1. tetragonal (P42/nmc) Hf0.5Zr0.5O2 with La on 12.5% of the cation sites and Mo on 6.25% of the cation sites, stress-free, one quasi-random Hf13Zr13La4Mo2O64 cell: r²SCAN+rVV10 (remark: the tetragonal cell is distorted, and is tetragonal only on average) effective number of nearest neighbors of Mo 4.5, mean bond length of molybdenum atoms 1.835 angstrom, effective number of nearest neighbors of O 3.0, mean bond length of oxygen atoms 2.116 angstrom
2. diamond cubic Si (space group Fd-3m), Sb on Si's site next to Te on Si's site, net spin 1 μB at charge +2 and 0 μB at charge +1: HISS (remark: it has rearranged away from the named sites; the pair isn't bound at some charges; such values missed their lab check) Eem^vert (e⁻ capture, initial q = +2) 0.61 eV, vertical optical ionization energy, hole to the valence band, initial charge state +2 0.81 eV
3. α-cristobalite SiO₂(101) slab bearing 4.9 single silanols (≡Si-OH) per square nanometer of surface, band of the bend of OH bonded to Si (mixed with the Si-O stretch of OH bonded to Si; motion of the slab's own bonds; the 2nd highest in wavenumber of 3 such; one mode per cell) at the reacting site before the step Hf-O-H* + HfCl4 → Hf-O-HfCl3* + HCl (earlier: HfCl4 binds at O-H and loses Cl as HCl, then H2O replaces the grafted group's Cl with OH, releasing HCl (three times)), supercell cross-section 1.6 nm²: r²SCAN+rVV10 contrib. of named motion to band 66 %
4. reaction TiBr4* → TiBr3* + Br* on Al-terminated γ-TiAl(110) precovered with 8.8 CH3 per nm², cell cross-section 1.37 nm^2: harmonic transition-state theory on r²SCAN+rVV10//rev-vdW-DF2 (remark: the same calculation in rev-vdW-DF2 missed its lab check on clean surfaces' barriers; the surface itself rearranges; counts from the reactant's rearranged layer; the top may be too high, as its layer is in a higher form than the reactant's; the search may have missed a lower arrangement of the layer; may include a further rebuilding of the surface; the layer is metastable; only an estimate, as no saddle converged; the slab's lower magnetic state isn't used; may be too fast, as any rise to the separated fragments isn't counted) log10 γ (reaction probability per gas-phase collision with the surface, no blocking by the layer, 300 °C) -6.6
5. zinc-blende GaAs (space group F-43m), Au on Ga's site, charge 0, spin 1, about C3v symmetry, nucleus: As with 4 Ga at 2.45 to 2.47 Å, 6.19 Å from the atom with the most spin, mean of 6 alike: PBEsol on HSE06 geometries (remark: the ground state is unsure; sensitive to the k-mesh; rough, as it's sensitive to the k-mesh; the sign means little, as η is near 1) quadrupole coupling constant e²qQ/h of ⁷⁵As 6.38 MHz
6. the reaction Ru(Me-amd)(CO)* → Ru(CO)* + Me-amd* on Ru(10-15) precovered with 11.8 O per nm², 1.35 nm² cell, Me-amd: N,N'-dimethylacetamidinate: harmonic transition-state theory on optB88-vdW//rev-vdW-DF2 (remark: the same calculation in rev-vdW-DF2 missed its lab check on clean surfaces' barriers; the saddle has no imaginary mode on a rigid slab; the search may have missed a lower arrangement of the layer; DFT didn't follow the whole path) log10(kf/s⁻¹) at 200 °C -3.4, log10(kf/s⁻¹) at 300 °C -1.0, log10(kf/s⁻¹) at 400 °C 0.8
7. Pt(111), with a quarter layer of O in fcc hollows (2×2), O atom (in CO; bonded to C) of the adsorbed product of the step Ru(dmbd)(CO)3 → Ru(dmbd)(CO)2* + CO* (dmbd = 2,3-dimethylbutadiene), coverage 0.94 per nm²: PBEsol ΔSCF on r²SCAN+rVV10 geometries (remark: not checked against measurements; the program warned about the relaxation's electronic state; the product may have lower forms) ΔBE(O 1s) vs. O bonded to C in Ru(dmbd)(CO)₃(g) (adsorbate-free surface work function added) -0.53 eV
8. ceria (CeO₂) (space group Fm3̄m, no. 225), Rh replacing Ce (RhCe), chemical potentials referenced to the elemental phases: HSE06 (remark: an unsure finite-size correction; a hybrid suits this metal reservoir poorly; not checked against measurements) formation energy at the VBM for charge state +7 2.81 eV
9. amorphous indium-zinc oxide (1:1 In:Zn), O atom (bonded to 1 In and 3 Zn; 2.95 Å from the defect) at interstitial H (charge -1; as H on metal; nearest metals In at 1.8 Å, In at 1.9 Å, Zn at 2.9 Å, Zn at 3.0 Å and Zn at 3.2 Å): r2SCAN (remark: such values missed their lab check; a learned potential made the glass; usually not the lowest form at this charge) ¹⁷O NMR quadrupolar coupling parameter C_Q 1.29 MHz, asymmetry ηQ of the quadrupole coupling tensor 0.88
10. rock salt GaN with Mg on 8.33% of the cation sites and Sn on 8.33% of the cation sites, stress-free, one quasi-random Ga40Mg4Sn4N48 cell: LDA (remark: not checked against measurements) lattice parameter a 4.228 angstrom
11. β-Si₃N₄(0001) (NH₂: 6.0 nm⁻², NH: 6.0 nm⁻²), band of the scissor of NH2 bonded to Si (3 modes per cell) at the reacting site before the step N-H* + SiPh(OMe)3 → N-SiPh(OMe)2* + MeOH, supercell cross-section 1.5 nm²: r²SCAN+rVV10 (remark: such values missed their lab check in r2SCAN+rVV10) harmonic band position averaged over modes with intensities as weights 1530 cm^-1, harmonic frequency with H replaced by D 1148 cm^-1
12. gaseous CClBr2, name: dibromochloromethyl radical: binary-encounter-Bethe (BEB) theory on G0W0 levels//ωB97X-D3(BJ) (remark: not checked against measurements) total electron ionization cross section at 10 eV 0.144 Å², total electron ionization cross section at 12 eV 0.614 Å², total electron ionization cross section at 15 eV 2.58 Å², total electron ionization cross section at 20 eV 5.93 Å², total electron ionization cross section at 30 eV 10.2 Å², total electron ionization cross section at 50 eV 13.3 Å²
13. rutile GeO₂, W replacing Ge (WGe), spin state with total moment 0 μB for defect charge +2 and 1 μB for defect charge +1: HSE06 (remark: such barriers missed their lab check, and real ones can be far lower) electron capture barrier Eb (classical, CCD, initial charge state q = +2) 0.56 eV, ΔEb for e⁻ capture (Marcus), initial charge state +2 0.56 eV, ΔEb for hole capture, q = +1 (classical, from potential energy curves along the configuration coordinate) 0.13 eV, Marcus-theory energy barrier to hole capture, initial charge +1 0.12 eV
14. amorphous indium gallium zinc oxide with an atomic ratio of In:Ga:Zn = 4:1:1, O atom (bonded to 1 In, 1 Ga and 2 Zn; 3.88 Å from the defect) at interstitial H (charge -1; as H on metal; nearest metals In at 1.8 Å, Zn at 2.0 Å, In at 2.6 Å, Ga at 3.0 Å and Ga at 3.2 Å): r2SCAN (remark: such values missed their lab check; a learned potential made the glass; usually not the lowest form at this charge) ¹⁷O NMR quadrupolar coupling parameter C_Q 2.50 MHz, asymmetry ηQ of the quadrupole coupling tensor 0.79
15. clean β-Ga₂O₃(010) surface, surface Ga atom (bonded to H and 3 O; level with the adsorbate-free surface's top heavy atom) beside reacted SiH(NMe2)3 (split into C4H12N2Si (on Ga and O), H (on Ga) and C2H6N (on Ga)), adsorbate coverage of 0.73 per nm²: r²SCAN+rVV10 (remark: the surface is metastable, as it has a lower form; other products may be lower) bond length d(Ga-H) 1.54 angstrom, length of the shortest gallium–oxygen bond 1.78 angstrom, length of the longest gallium–oxygen bond 1.94 angstrom
16. second transition state in the aqueous cleavage of the Si-N bond of Si(OH)F2-NHSiH3 (a cluster model of silicon nitride) by two HF, 3 further explicit waters, etchant at 1 mol/L, its parts already together, associative path; at this point: H transfer: B3LYP-D4/C-PCM silicon–nitrogen separation along the bond to the leaving group 1.797 angstrom, imag. freq. (abs. value) 465 cm^-1